HfCrAl5 [P4/mmm, tetragonal]; DFT-r2SCAN; absorption of a small sphere in water (400 to 700 nm): 13 μm²/μm³; absorption of a small sphere in water (700 to 1350 nm): 7.1 μm²/μm³
Rb3PmHo2Se6 [C2/m, monoclinic]; r2SCAN+rVV10 shifted to the HSE06 gap; refractive index at 589 nm (perpendicular to the ab plane): 2.31; refractive index at 589 nm (along b): 2.46; refractive index at 589 nm (along a): 2.46